C14 Laves phase ScTc2 [P63/mmc] by PBEsol with the coupling to phonons → electronic heat capacity coefficient γ$_{el}$ 21.61 mJ/(mol K²)
tetragonal SSe$_3$Y$_4$ [I4/mmm, #139] by PBEsol with the coupling to phonons → electronic heat capacity coefficient γ$_{el}$ 15.66 mJ/(mol K²)
hexagonal N$_3$SiTi$_4$ [P6$_3$/mmc, #194] by PBEsol with the coupling to phonons → electronic heat capacity coefficient γ$_{el}$ 12.07 mJ/(mol K²)
monoclinic Hf$_2$N$_6$NbTi$_3$ [C2/m, #12] by PBEsol with the coupling to phonons → electronic heat capacity coefficient γ$_{el}$ 22.48 mJ/(mol K²)